At the DFT-PBEsol level, KSbF6 in Fm-3m (+0.5% uniaxial strain along [001]) (remark: without LO-TO splitting) shows an ω_max(Γ) of 641 cm⁻¹.